compound  space group  system  theory  electron affinity [eV]
(1 0 0) Ag₂S₃ surface  Fdd2, no. 43  15.0 Å thick  HISS  4.02
(0 0 1) rubidium tetrabromoaurate surface  P2₁/c, no. 14  17.5 Å thick  HSE06  5.03